- Ag2ZnSiTe4 (I-4): PET-OMat-S (machine-learned potential) (remark: without LO-TO splitting) highest-frequency Γ mode without LO–TO splitting 321 cm^-1
- tetragonal Zn5Ag (P4/mmm): DFT-r2SCAN (remark: without LO-TO splitting) highest-frequency Γ mode without LO–TO splitting 179 cm^-1
- monoclinic Gd2Si2O7 (C2/m), under biaxial strain of +1.5% in the (100) plane, other dimensions fixed: DFT-HSE06 (remark: without LO-TO splitting) highest-frequency Γ mode without LO–TO splitting 1060 cm^-1
- trigonal Ga3Al2BAs6 (P3m1): DFT-PBEsol (remark: without LO-TO splitting) highest-frequency Γ mode without LO–TO splitting 620 cm^-1
- orthorhombic Hf3GeC (Cmcm): DFT-r2SCAN (remark: without LO-TO splitting) highest-frequency Γ mode without LO–TO splitting 628 cm^-1
- orthorhombic PtB (Cmcm): DFT-r2SCAN (remark: without LO-TO splitting) highest-frequency Γ mode without LO–TO splitting 725 cm^-1
- orthorhombic LaAuOS (Cmme): MACE-MPA-0 (machine-learned potential) (remark: without LO-TO splitting) highest-frequency Γ mode without LO–TO splitting 436 cm^-1
- marcasite-type FeSe2, +3% (010) biaxial strain: DFT-PBEsol (remark: without LO-TO splitting) highest-frequency Γ mode without LO–TO splitting 307 cm^-1
- Rb2Ag2TiSe4 (C222): DFT-r2SCAN (remark: without LO-TO splitting) highest-frequency Γ mode without LO–TO splitting 325 cm^-1
- tetragonal ZrTi2Ag (P4/mmm): DFT-PBEsol (remark: without LO-TO splitting) highest-frequency Γ mode without LO–TO splitting 244 cm^-1
- tetragonal Cd2OTe (I-42d), -1.5% (001) biaxial strain: PET-OMat-S (machine-learned potential) (remark: without LO-TO splitting) highest-frequency Γ mode without LO–TO splitting 379 cm^-1
- tetragonal CuAgZnGeS4 (I-4): DFT-PBEsol (remark: without LO-TO splitting) highest-frequency Γ mode without LO–TO splitting 362 cm^-1